[r2SCAN meta-GGA] Zn2LaMg2(100) surface (I4/mmm, #139), 4.3 Å film: DOS within ~0.2 eV of EF = 0.986 states/eV per atom
[r2SCAN meta-GGA] AlRuZr(100) surface (Cmcm, #63), 8.2 Å film: DOS within ~0.2 eV of EF = 0.568 states/eV per atom
[GGA-PBEsol] WRu3CoSi5 (P4mm), (110) surface, 6.2 Å film: DOS within ~0.2 eV of EF = 0.631 states/eV per atom
[r2SCAN meta-GGA] Al2Ir(10-10) surface (P-62m, #189), 18.4 Å film: DOS within ~0.2 eV of EF = 0.315 states/eV per atom
[GGA-PBEsol] Ir3Al4 (R-3m), (0001) surface, 20.2 Å film: DOS within ~0.2 eV of EF = 0.438 states/eV per atom
[r2SCAN meta-GGA] Fe2B(100) surface (I4/mcm, #140), 5.0 Å film: DOS within ~0.2 eV of EF = 0.449 states/eV per atom, spin polarization near EF = -37.79 %, largest local magnetic moment (spin contribution) = 2.903 μ_B
[HSE06 hybrid DFT] Mo4W2Nb3 (P-3m1, #164) (remark: doubtful): DOS within ~0.2 eV of EF = 0.450 states/eV per atom
[HSE06 hybrid DFT] In2Ag3Au8(110) surface (Cmmm, #65), 7.0 Å film: DOS within ~0.2 eV of EF = 0.299 states/eV per atom
[r2SCAN meta-GGA] AgAu2RhMg4(11-20) surface (R-3m, #166), 6.8 Å film (remark: doubtful): DOS within ~0.2 eV of EF = 0.398 states/eV per atom
[HSE06 hybrid DFT] Sn2MoHfSe8 (C2/m, #12), free-standing 2D crystal, 2 layers (remark: not the ground state): DOS within ~0.2 eV of EF = 0.093 states/eV per atom, spin polarization near EF = 27.27 %, largest local magnetic moment (spin contribution) = 1.579 μ_B
[r2SCAN+SOC] Sn2CuPdLa(010) surface (P2_1/m, #11), 11.1 Å film: DOS within ~0.2 eV of EF = 0.516 states/eV per atom
[optB86b-vdW] MnW2Ti(110) surface (F-43m, #216), 8.6 Å film: DOS within ~0.2 eV of EF = 0.950 states/eV per atom, spin polarization near EF = -10.75 %, largest local magnetic moment (spin contribution) = 1.910 μ_B
[r2SCAN meta-GGA] Ga4Co5Cr (P4/mmm, #123): DOS within ~0.2 eV of EF = 0.422 states/eV per atom, spin polarization near EF = 37.04 %, largest local magnetic moment (spin contribution) = 1.621 μ_B
[HISS] Ti6CSb2(101) surface (Fm-3m, #225), 19.1 Å film: DOS within ~0.2 eV of EF = 0.544 states/eV per atom
[r2SCAN+D3(BJ)-ATM] ScPdIn2 (Cmcm), (001) surface, 7.3 Å film: DOS within ~0.2 eV of EF = 0.603 states/eV per atom
[GGA-PBEsol] MoTi3C4(100) surface (I4/mmm, #139), 4.3 Å film: DOS within ~0.2 eV of EF = 0.416 states/eV per atom